Simulation summary

At the PBEsol level, MgScMoO4 (Imma, no. 74) shows a formation energy from the elements of -2.6 eV/atom. At the optB86b-vdW level, CaLiScIn (F-43m, no. 216) shows a formation energy from the elements of -0.2 eV/atom. According to r2SCAN, HfPd2Ag (P4/mmm, no. 123) has a formation energy from the elements of -0.4 eV/atom. At the PBEsol level, Mo4Cu3Pt (Fmm2, no. 42) shows a formation energy from the elements of 0.1 eV/atom. According to PBEsol, AgIn4AlTe8 (P-42m, no. 111) has a formation energy from the elements of -0.3 eV/atom. According to PBEsol, WCuAl (Imma, no. 74) has a formation energy from the elements of -0.1 eV/atom. According to rev-vdW-DF2, CdLa2 (Cmcm, no. 63) has a formation energy from the elements of -0.2 eV/atom. According to HSE06, In3Sn (Pm-3m) (remark: doubtful: it includes the strain energy of another functional's geometry) has a formation energy from the elements of 0.0 eV/atom. At the SCAN level, ScNi2Si2 (I4/mmm, no. 139) shows a formation energy from the elements of -0.8 eV/atom. At the PBEsol level, Sr2PtTeO6 (C2/m, no. 12) shows a formation energy from the elements of -1.8 eV/atom. According to PBEsol, Cs2CdH4 (I4/mmm) has a formation energy from the elements of -0.1 eV/atom. According to r2SCAN+D3(BJ), Ta2W2O11 (R-3m, no. 166) has a formation energy from the elements of -2.6 eV/atom. According to r2SCAN+D3(BJ)-ATM, HfZr2 (P6/mmm, no. 191) has a formation energy from the elements of 0.0 eV/atom. According to r2SCAN, WNi3Zn2 (P4/mmm, no. 123) has a formation energy from the elements of -0.1 eV/atom. At the PET-OMAD-S (machine-learned potential) level, Ba3SrAg4S6 (Cm, no. 8) shows a formation energy from the elements of -1.2 eV/atom. According to HSE06, barium aluminum niobate (P4/mmm, no. 123) has a formation energy from the elements of -3.0 eV/atom. According to HSE06, TiNbGe2Si2 (C2) has a formation energy from the elements of -0.5 eV/atom. At the PET-OMat-S+D3(BJ) (machine-learned potential) level, AlGaSeS (Pm, no. 6) shows a formation energy from the elements of -0.7 eV/atom. At the SCAN level, Fr2PdPtH4 (Amm2) (remark: doubtful: it includes the strain energy of another functional's geometry) shows a formation energy from the elements of -0.4 eV/atom. At the SevenNet-l3i5 (machine-learned potential) level, ScAuCo4 (F-43m, no. 216) shows a formation energy from the elements of -0.2 eV/atom. At the SCAN level, HfAl2Si (Cmcm) shows a formation energy from the elements of -0.3 eV/atom. At the HSE06 level, SrCaPBr (R3m, no. 160) (remark: doubtful: it includes the strain energy of another functional's geometry) shows a formation energy from the elements of -1.7 eV/atom. At the r2SCAN level, SrRh2P2 (P3221, no. 154) shows a formation energy from the elements of -1.1 eV/atom. According to LDA, Zn4As2IBr (I-4, no. 82) has a formation energy from the elements of -0.4 eV/atom. At the r2SCAN+D3(BJ) level, Sb4Se3 (R-3m, no. 166) shows a formation energy from the elements of -0.2 eV/atom. At the optB86b-vdW level, LaAg2HgSi (I4mm, no. 107) (remark: doubtful: it includes the strain energy of another functional's geometry) shows a formation energy from the elements of -0.3 eV/atom. At the RPA@r2SCAN level, PtNiAl2 (P4/mmm, no. 123) shows a formation energy from the elements of -0.8 eV/atom. At the LDA level, MoCu6Zn (P4/mmm) (remark: doubtful: it includes the strain energy of another functional's geometry) shows a formation energy from the elements of 0.2 eV/atom. According to PBEsol, TaNb3AsN3 (Pmm2, no. 25) has a formation energy from the elements of -0.9 eV/atom. At the HSE06 level, Zr2GaP (Cmcm) shows a formation energy from the elements of -1.2 eV/atom. At the r2SCAN level, SrPdIrGe2 (I-4m2, no. 119) shows a formation energy from the elements of -0.7 eV/atom. According to optB86b-vdW, strontium aluminum niobate (P4/mmm, no. 123) (remark: doubtful: it includes the strain energy of another functional's geometry) has a formation energy from the elements of -3.2 eV/atom.